Simulation summary

Formula, Symmetry, Theory, Result
CeCoC₂, Cc, r2SCAN, E_f -0.33 eV/atom
Ba(BrO₃)₂ (barium bromate), C2/c, r2SCAN shifted to the HSE06 gap, direct absorption onset at α = 1 μm⁻¹ 6.02 eV; theoretical absorption onset energy minus bandgap 0.03 eV; direct absorption onset at α = 10 μm⁻¹ 6.09 eV; direct optical absorption coefficient α at λ = 589 nm 0.00 per μm; photovoltaic efficiency limit of a 0.5 μm film from direct optical transitions 0.0 %